Calculated properties

Q: What does transition-state theory on optB88-vdW//r2SCAN+rVV10 give for the reaction [C7H5O2]* + Ru(tmm)(CO)3 → [C7H5O2]Ru(tmm)(CO)2* + CO (Ru(tmm)(CO)3 = tricarbonyl(trimethylenemethane)ruthenium) at a full inhibitor layer of benzoic acid (bound by PhCOOH → C7H5O2* + ½ H2; 1.9 per nm²) on clean Ru(0001) (1.57 nm² surface unit cell, gas-phase pressure of 10 Pa) (remark: not checked against measurements; an unconfirmed saddle; with estimated vibrations)?
A: The log10 of the net rate per site in s⁻¹ at 150 °C, ignoring competing reactions is -13.3, the log10 of the net rate per site in s⁻¹ at 250 °C, ignoring competing reactions is -11.0 and the log10 of the net rate per site in s⁻¹ at 350 °C, ignoring competing reactions is -9.4.

Q: What does transition-state theory on optB88-vdW//r2SCAN+rVV10 give for the reaction MoCl5 → MoCl4* + Cl* at a full inhibitor layer of butanethiol (bound by BuSH + F* → C4H9S* + HF; 4.2 per nm²), less one molecule per cell, on amorphous HfO2 with 6.7 F per nm² (1.19 nm² cell, gas at 10 Pa) (remark: not checked against measurements; in the adsorbed product the ligand only bridges to the surface; one patch of a glass that a learned potential made; the product can fall back, so it assumes a further step that takes 1 s; the slab has a lower form; with estimated vibrations)?
A: The log10 of the net rate per site in s⁻¹ at 250 °C, ignoring competing reactions is -9.4, the log10 of the net rate per site in s⁻¹ at 400 °C, ignoring competing reactions is -10.3 and the log10 of the net rate per site in s⁻¹ at 550 °C, ignoring competing reactions is -10.8.

Task: estimate the transition-state theory on optB88-vdW//r2SCAN+rVV10 result for the reaction [C4H9S]* + Ru(tmm)(CO)3 → [C4H9S]Ru(tmm)(CO)2* + CO (Ru(tmm)(CO)3 = tricarbonyl(trimethylenemethane)ruthenium) at a full inhibitor layer of butanethiol (bound by BuSH → C4H9S* + ½ H2; 5.0 per nm²) on (110)-oriented Mo with a (2×1) superstructure of O in threefold hollows (one O per two surface Mo atoms) (1.82 nm² surface unit cell, gas-phase pressure of 10 Pa) (remark: not checked against measurements; from a constrained structure, not a true saddle; the final products' energy is unknown; with estimated vibrations).
Answer: log10 of the net rate per site in s⁻¹ at 150 °C, ignoring competing reactions -30.9, log10 of the net rate per site in s⁻¹ at 250 °C, ignoring competing reactions -25.3 and log10 of the net rate per site in s⁻¹ at 350 °C, ignoring competing reactions -21.4

Q: What does transition-state theory on rev-vdW-DF2//r2SCAN+rVV10 give for the reaction HfCp(OMe)3 → C8H13HfO3* + H* (by C-H scission; HfCp(OMe)3 = (cyclopentadienyl)trimethoxohafnium) at a full inhibitor layer of butanethiol (bound by BuSH → C4H9S* + ½ H2; 6.1 per nm²), less one molecule per cell, on bare W(110) (1.48 nm² cell, gas at 10 Pa) (remark: not checked against measurements; an unconfirmed saddle; assumes that the H is carried off; the inhibitors move aside, over an unknown barrier; the reference layer relaxed to a lower form; with estimated vibrations)?
A: The log10 of the net rate per site in s⁻¹ at 150 °C, ignoring competing reactions is -24.5, the log10 of the net rate per site in s⁻¹ at 250 °C, ignoring competing reactions is -21.3 and the log10 of the net rate per site in s⁻¹ at 350 °C, ignoring competing reactions is -19.0.

Q: What does transition-state theory on rev-vdW-DF2//r2SCAN+rVV10 give for the reaction MoCl5 → MoCl5* (between the inhibitors) at a full inhibitor layer of butanethiol (bound by BuSH → C4H9S* + ½ H2; 5.6 per nm²), less one molecule per cell, on clean Cu(110) (1.08 nm² surface unit cell, gas-phase pressure of 10 Pa) (remark: not checked against measurements; from a constrained structure, not a true saddle; the adsorbed precursor is ionized, so this holds only at about one per cell; the inhibitors move aside, over an unknown barrier; the top may be a constrained point on the way into the layer; with estimated vibrations)?
A: The log10 of the net rate per site in s⁻¹ at 250 °C, ignoring competing reactions is 4.0, the log10 of the net rate per site in s⁻¹ at 400 °C, ignoring competing reactions is 1.4 and the log10 of the net rate per site in s⁻¹ at 550 °C, ignoring competing reactions is -1.3.

Q: What does transition-state theory on r2SCAN+rVV10 give for the reaction Mo(CO)6 → Mo(CO)5* + CO* at a full inhibitor layer of benzotriazole (bound by benzotriazole → C6H4N3* + ½ H2; 5.0 per nm²) on bare TiN(100) (1.78 nm² cell, gas at 10 Pa) (remark: not checked against measurements; from a constrained structure, not a true saddle; the final products' energy is unknown; with estimated vibrations)?
A: The log10 of the net rate per site in s⁻¹ at 150 °C, ignoring competing reactions is -85.5, the log10 of the net rate per site in s⁻¹ at 250 °C, ignoring competing reactions is -69.6 and the log10 of the net rate per site in s⁻¹ at 350 °C, ignoring competing reactions is -58.7.

Task: estimate the transition-state theory on r2SCAN+rVV10 result for the reaction MoCl5 → MoCl4* + Cl* at a full inhibitor layer of butylphosphonic acid (bound by BuPO3H2 → PC4H10O3* + ½ H2; 4.8 per nm²), less one molecule per cell, on bare Pt(111) (1.67 nm² cell, gas at 10 Pa) (remark: not checked against measurements; the product can fall back, so it assumes a further step that takes 1 s; the reference layer relaxed to a lower form; with estimated vibrations).
Answer: log10 of the net rate per site in s⁻¹ at 250 °C, ignoring competing reactions 1.8, log10 of the net rate per site in s⁻¹ at 400 °C, ignoring competing reactions 1.5 and log10 of the net rate per site in s⁻¹ at 550 °C, ignoring competing reactions -0.4

Task: estimate the transition-state theory on ωB97M-V//r2SCAN+rVV10 result for the reaction [C6H5N]H* + ZnEt2 → [C6H5N]ZnEt* + C2H6 (ZnEt2 = diethylzinc) at a full inhibitor layer of aniline (bound by aniline + OH* → C6H6N* + H2O; 4.5 per nm²), less one molecule per cell, on amorphous Al₂O₃ with 7.2 OH per 100 Å² of surface (1.11 nm² surface unit cell, gas-phase pressure of 10 Pa) (remark: not checked against measurements; an unconfirmed saddle; crowded by its periodic images; one patch of a glass that a learned potential made; the separated products may be too high; the slab has a lower form; with estimated vibrations).
Answer: log10 of the net rate per site in s⁻¹ at 150 °C, ignoring competing reactions -11.9, log10 of the net rate per site in s⁻¹ at 250 °C, ignoring competing reactions -10.0 and log10 of the net rate per site in s⁻¹ at 350 °C, ignoring competing reactions -8.7

Q: What does transition-state theory on r2SCAN+rVV10 give for the reaction Ru(tmm)(CO)3 → C7H5O3Ru* + H* (by C-H scission, and then H2O leaves to the gas; Ru(tmm)(CO)3 = tricarbonyl(trimethylenemethane)ruthenium) at a full inhibitor layer of aniline (bound by aniline + OH* → C6H6N* + H2O; 3.6 per nm²), less one molecule per cell, on OH-covered wurtzite CoO(0001) (5.7 bridging OH/nm²) as a model for the native oxide on Co (1.40 nm² surface unit cell, gas-phase pressure of 10 Pa) (remark: not checked against measurements; an unconfirmed saddle; other bonds change too; with estimated vibrations)?
A: The log10 of the net rate per site in s⁻¹ at 150 °C, ignoring competing reactions is -9.4, the log10 of the net rate per site in s⁻¹ at 250 °C, ignoring competing reactions is -7.1 and the log10 of the net rate per site in s⁻¹ at 350 °C, ignoring competing reactions is -5.5.

Q: What does transition-state theory on r2SCAN+rVV10 give for the reaction Ru(dmpd)* + H2 → RuH(dmpd)* + H* (with that H on an atom that held the fragment) on amorphous MoO3 with 4.1 OH per nm² (a model of molybdenum's native oxide), carrying the product of O-H* + Ru(dmpd)2 → O-Ru(dmpd)* + Hdmpd (1.46 nm² surface unit cell, gas-phase pressure of 10 Pa) (remark: not checked against measurements; from a constrained structure, not a true saddle; one patch of a glass that a learned potential made; the precursor's own reaction is doubtful; the product can fall back, so it assumes a further step that takes 1 s; with estimated vibrations)?
A: The log10 of the net rate per site in s⁻¹ at 150 °C, ignoring competing reactions is -8.5, the log10 of the net rate per site in s⁻¹ at 250 °C, ignoring competing reactions is -7.3, the log10 of the net rate per site in s⁻¹ at 350 °C, ignoring competing reactions is -7.9 and the log10 of the net rate per site in s⁻¹ at 450 °C, ignoring competing reactions is -8.3.

Task: estimate the transition-state theory on r2SCAN+rVV10 result for the reaction Si(nPr)(OMe)3 → C6H15O3Si* + H* (by C-H scission; Si(nPr)(OMe)3 = trimethoxy(propyl)silane) on bare C54-phase TiSi₂(001) (1.57 nm² surface unit cell, gas-phase pressure of 10 Pa) (remark: this method missed its lab check on sticking probabilities; a lower, reacted state exists; assumes that the H is carried off; includes a rearrangement of the surface; the slab has a lower form).
Answer: log10 of the net rate per site in s⁻¹ at 150 °C, ignoring competing reactions -0.2, log10 of the net rate per site in s⁻¹ at 250 °C, ignoring competing reactions 2.3, log10 of the net rate per site in s⁻¹ at 350 °C, ignoring competing reactions 3.8 and log10 of the net rate per site in s⁻¹ at 450 °C, ignoring competing reactions 3.5

Q: What does transition-state theory on r2SCAN+rVV10 give for the reaction O-H* + RuCp2 → O-Ru(C5H5)* + CpH (RuCp2 = bis(cyclopentadienyl)ruthenium) on α-cristobalite SiO₂(101) surface with a single-silanol density of 4.9 nm⁻² (1.63 nm² surface unit cell, gas-phase pressure of 10 Pa) (remark: this method missed its lab check on sticking probabilities; the product can fall back, so it assumes a further step that takes 1 s)?
A: The log10 of the net rate per site in s⁻¹ at 150 °C, ignoring competing reactions is -18.8, the log10 of the net rate per site in s⁻¹ at 250 °C, ignoring competing reactions is -16.1, the log10 of the net rate per site in s⁻¹ at 350 °C, ignoring competing reactions is -12.7 and the log10 of the net rate per site in s⁻¹ at 450 °C, ignoring competing reactions is -10.2.

Task: estimate the transition-state theory on HSE06-D3(BJ)//r2SCAN+rVV10 result for the reaction Ru(dmpd)* + H2 → RuH(dmpd)* + H* (with that H on an atom that held the fragment) on amorphous WO3 with 4.1 OH per nm² (a model of tungsten's native oxide), carrying the product of O-H* + Ru(dmpd)2 → O-Ru(dmpd)* + Hdmpd (1.46 nm² surface unit cell, gas-phase pressure of 10 Pa) (remark: not checked against measurements; an unconfirmed saddle; its electronic state is in doubt; one patch of a glass that a learned potential made; the path was followed in a higher electronic state; the precursor's own reaction is doubtful; the product can fall back, so it assumes a further step that takes 1 s; with estimated vibrations).
Answer: log10 of the net rate per site in s⁻¹ at 150 °C, ignoring competing reactions -18.1, log10 of the net rate per site in s⁻¹ at 250 °C, ignoring competing reactions -16.7, log10 of the net rate per site in s⁻¹ at 350 °C, ignoring competing reactions -15.7 and log10 of the net rate per site in s⁻¹ at 450 °C, ignoring competing reactions -15.0

Task: estimate the transition-state theory on r2SCAN+rVV10 result for the reaction Si-H* + Hf(MeCp)2Me(OMe) → Si-OMe* + HfH(MeCp)2Me (Hf(MeCp)2Me(OMe) = methoxo(methyl)bis(methylcyclopentadienyl)hafnium) on Si(100)-(2×1), with one H on each dimer atom (1.18 nm² cell, gas at 10 Pa) (remark: this method missed its lab check on sticking probabilities; a higher saddle may lie on the way; an unconfirmed saddle; from a constrained structure, not a true saddle).
Answer: log10 of the net rate per site in s⁻¹ at 150 °C, ignoring competing reactions -14.6, log10 of the net rate per site in s⁻¹ at 250 °C, ignoring competing reactions -12.5, log10 of the net rate per site in s⁻¹ at 350 °C, ignoring competing reactions -11.0 and log10 of the net rate per site in s⁻¹ at 450 °C, ignoring competing reactions -10.0

Q: What does transition-state theory on rev-vdW-DF2//r2SCAN+rVV10 give for the reaction MoO2Cl2 → MoO2Cl* + Cl* on Ge(100) (2×1) reconstructed surface with every dimer atom capped by one H (1.28 nm² surface unit cell, gas-phase pressure of 10 Pa) (remark: this method missed its lab check on sticking probabilities; a lower path may exist; the product can fall back, so it assumes a further step that takes 1 s; with estimated vibrations)?
A: The log10 of the net rate per site in s⁻¹ at 150 °C, ignoring competing reactions is -15.6, the log10 of the net rate per site in s⁻¹ at 250 °C, ignoring competing reactions is -15.1, the log10 of the net rate per site in s⁻¹ at 350 °C, ignoring competing reactions is -14.9 and the log10 of the net rate per site in s⁻¹ at 450 °C, ignoring competing reactions is -14.6.

Q: What does transition-state theory on HSE06-D3(BJ)//r2SCAN+rVV10 give for the reaction O-H* + HfCl4 → O-HfCl3* + HCl at a full inhibitor layer of bis(dimethylamino)dimethylsilane (bound by SiMe2(NMe2)2 + H* → SiC4H12N* + C2H7N; 1.4 per nm²), less one molecule per cell, on Cu₂O(100) with 5.6×10¹⁴ cm⁻² bridging OH (copper native oxide model) (1.43 nm² surface unit cell, gas-phase pressure of 10 Pa) (remark: not checked against measurements; from a constrained structure, not a true saddle; the true top may be higher; with estimated vibrations)?
A: The log10 of the net rate per site in s⁻¹ at 150 °C, ignoring competing reactions is 4.0, the log10 of the net rate per site in s⁻¹ at 250 °C, ignoring competing reactions is 4.1 and the log10 of the net rate per site in s⁻¹ at 350 °C, ignoring competing reactions is 4.1.